First-principles data

triclinic Al$_{3}$B$_{28}$ [P1] / DFT (r2SCAN) / nearest-neighbour spacing d(B–B): 1.70 Å / minimum Al–B interatomic distance: 2.05 Å
triclinic Ca$_{2}$FeRhO$_{6}$ [P-1] / DFT (r2SCAN) / minimum Fe–O interatomic distance: 1.88 Å / minimum Rh–O interatomic distance: 1.95 Å / minimum Ca–O interatomic distance: 2.28 Å
monoclinic SrBiO$_{3}$ [C2/m] / DFT (r2SCAN) / minimum Bi–O interatomic distance: 2.12 Å / minimum Sr–O interatomic distance: 2.50 Å
Ca2AlO3Br [P4/nmm] / r²SCAN+rVV10 / minimum Al–O interatomic distance: 1.79 Å / minimum Ca–O interatomic distance: 2.25 Å / minimum Ca–Br interatomic distance: 2.97 Å